First-principles data

orthorhombic RbK₃Na₂Li₂Te₄ (Fmm2) | DFT-r2SCAN | mean atomic volume 33.3 Å³/atom
trigonal ScCuSe₂ (P-3m1) | DFT-PBEsol | mean atomic volume 18.5 Å³/atom
monoclinic LiPrO₂ (P2₁/c) | DFT-PBEsol | mean atomic volume 11.9 Å³/atom
tetragonal Nb₂Rh₂In (I4/mmm) | PET-MAD-S 1.6 (machine-learned potential) | mean atomic volume 16.9 Å³/atom